We ran DFT (r2SCAN) on RbCoBr3 (space group P63/mmc) and found that its maximum on-site magnetic moment is 2.58 μB, its μ_0M_s is 0.00 T and its FM stabilisation energy against the most favourable competing order is -55 meV per magnetic atom. In the lab, RbCoBr3 (P63/mmc) shows an ordered moment of 3.4 μB (for Co, 4.4 K).
When NaCl-type cerium(III) nitride is calculated with DFT (r2SCAN) (remark: the magnetic order is undecided), the maximum on-site magnetic moment is 0.60 μB, the μ_0M_s is 0.25 T, the absolute DOS spin polarization at EF is 66 % and the FM stabilisation energy against the most favourable competing order is 3 meV per magnetic atom.
We ran DFT (r2SCAN) on MgFeCo2 (space group Fm-3m) and found that its maximum on-site magnetic moment is 2.91 μB, its μ_0M_s is 1.28 T, its absolute DOS spin polarization at EF is 64 % and its FM stabilisation energy against the most favourable competing order is 103 meV per magnetic atom.
We ran DFT (r2SCAN) on NaMn2AsS (space group I41md) and found that its maximum on-site magnetic moment is 3.88 μB, its μ_0M_s is 0.00 T and its FM stabilisation energy against the most favourable competing order is -514 meV per magnetic atom.
We ran r2SCAN+U+rVV10 on Be2MnO3 (space group Pbca) (remark: the magnetic order is undecided) and found that its maximum on-site magnetic moment is 4.10 μB, its μ_0M_s is 0.00 T and its FM stabilisation energy against the most favourable competing order is -8.3 meV per magnetic atom.
We ran DFT (r2SCAN) on CoFe2Se4 (space group C2/m) and found that its maximum on-site magnetic moment is 3.22 μB, its μ_0M_s is 0.09 T, its absolute DOS spin polarization at EF is 41 % and its FM stabilisation energy against the most favourable competing order is -63 meV per magnetic atom.
We ran DFT (PBE) on siderite (FeCO3) (space group R-3c) and found that its maximum on-site magnetic moment is 3.37 μB, its μ_0M_s is 0.00 T and its FM stabilisation energy against the most favourable competing order is -14 meV per magnetic atom. In the lab, it shows an ordered moment of 5 μB (calcite type, for Fe, neutron diffraction).
When Nb2Ni3Al (space group R-3m) is calculated with DFT (r2SCAN), the maximum on-site magnetic moment is 0.56 μB, the μ_0M_s is 0.38 T, the absolute DOS spin polarization at EF is 28 % and the FM stabilisation energy against the most favourable competing order is 15 meV per magnetic atom.
When ScPd2Al3 (space group P6/mmm) is calculated with DFT (r2SCAN) (remark: the magnetic order is undecided), the maximum on-site magnetic moment is 0.09 μB, the μ_0M_s is 0.01 T, the absolute DOS spin polarization at EF is 17 % and the FM stabilisation energy against the most favourable competing order is 3 meV per magnetic atom.
We ran DFT (r2SCAN) on CuRuO3 (space group Im-3) and found that its maximum on-site magnetic moment is 1.02 μB, its μ_0M_s is 0.35 T and its absolute DOS spin polarization at EF is 100 %.
We ran DFT (r2SCAN) on Mn4FeNi5 (space group P4/m) and found that its maximum on-site magnetic moment is 3.77 μB, its μ_0M_s is 2.18 T, its absolute DOS spin polarization at EF is 48 % and its FM stabilisation energy against the most favourable competing order is 42 meV per magnetic atom.
We ran r2SCAN+U+rVV10 on molybdenum(III) chloride (MoCl3) (space group P63/mcm) and found that its maximum on-site magnetic moment is 2.09 μB, its μ_0M_s is 0.00 T and its FM stabilisation energy against the most favourable competing order is -145 meV per magnetic atom.
When Co2H3 (space group C2/m) is calculated with DFT (r2SCAN), the maximum on-site magnetic moment is 1.45 μB, the μ_0M_s is 0.00 T and the FM stabilisation energy against the most favourable competing order is -119 meV per magnetic atom.
When NiTeCl (space group P42/mmc) is calculated with DFT (r2SCAN) (remark: the magnetic order is undecided), the maximum on-site magnetic moment is 0.24 μB, the μ_0M_s is 0.00 T, the absolute DOS spin polarization at EF is 0.0 % and the FM stabilisation energy against the most favourable competing order is -2 meV per magnetic atom.
When Co2OCl2 (space group Fddd) is calculated with DFT (r2SCAN), the maximum on-site magnetic moment is 2.40 μB, the μ_0M_s is 0.00 T and the FM stabilisation energy against the most favourable competing order is -94 meV per magnetic atom.
When Sr2NiH5 (space group Pmn21) is calculated with hybrid DFT (HSE06), the maximum on-site magnetic moment is 0.80 μB, the μ_0M_s is 0.00 T and the FM stabilisation energy against the most favourable competing order is -11 meV per magnetic atom.
When CeNi5Si3 (space group Cmcm) is calculated with DFT (r2SCAN) (remark: the magnetic order is undecided), the maximum on-site magnetic moment is 0.89 μB, the μ_0M_s is 0.00 T, the absolute DOS spin polarization at EF is 0.0 % and the FM stabilisation energy against the most favourable competing order is -4 meV per magnetic atom.
When LiNi3AlO5 (space group C2/m) is calculated with r2SCAN+U, the maximum on-site magnetic moment is 1.69 μB, the μ_0M_s is 0.00 T and the FM stabilisation energy against the most favourable competing order is -63 meV per magnetic atom.
We ran DFT (r2SCAN) on TiMnCu2Sn2 (space group P3m1) and found that its maximum on-site magnetic moment is 4.07 μB, its μ_0M_s is 0.52 T, its absolute DOS spin polarization at EF is 30 % and its FM stabilisation energy against the most favourable competing order is 31 meV per magnetic atom.
When La2NiRhO6 (space group P21/c) is calculated with r2SCAN+U, the maximum on-site magnetic moment is 1.65 μB, the μ_0M_s is 0.00 T and the FM stabilisation energy against the most favourable competing order is -3 meV per magnetic atom.
When AgFeOF2 (space group P63/mmc) is calculated with r2SCAN+U, the maximum on-site magnetic moment is 3.85 μB, the μ_0M_s is 0.00 T and the FM stabilisation energy against the most favourable competing order is -189 meV per magnetic atom.
We ran DFT (r2SCAN) on Mn3Ir3Ge2B (space group P-62m) and found that its maximum on-site magnetic moment is 3.81 μB, its μ_0M_s is 1.25 T, its absolute DOS spin polarization at EF is 9 % and its FM stabilisation energy against the most favourable competing order is 104 meV per magnetic atom.
When KNiO2 (space group C2/c) is calculated with DFT (r2SCAN), the maximum on-site magnetic moment is 0.67 μB, the μ_0M_s is 0.16 T and the FM stabilisation energy against the most favourable competing order is 0.0 meV per magnetic atom.
We ran DFT (r2SCAN) on Li4MgOsO6 (space group C2) (remark: the magnetic order is undecided) and found that its maximum on-site magnetic moment is 0.87 μB, its μ_0M_s is 0.00 T and its FM stabilisation energy against the most favourable competing order is -1 meV per magnetic atom.